Computed values

When a neutral missing Ni atom in NiPtY$_2$C in P4/mmm (30-atom simulation cell) is calculated with LDA, the density of states N(E) averaged over approximately E$_F$ ± 0.4 eV is 0.548 states/eV per atom.